{"compound": "Pt4CoNi", "space_group": "P4/nmm", "system": "2 + 2 superlattice", "method": "DFT (LDA)", "ΔH_f [eV/atom]": -0.07}
{"compound": "tetragonal BiMgBaH", "space_group": "#129", "method": "DFT-r2SCAN", "ΔH_f [eV/atom]": -0.79}
{"compound": "tetragonal scheelite VBiO4", "method": "DFT-PBEsol", "ΔH_f [eV/atom]": -1.97}
{"compound": "monoclinic VTiB2", "space_group": "#12", "system": "periodic 2/2 multilayer", "method": "PET-OMAD-S (machine-learned potential)", "bulk modulus [GPa]": 218}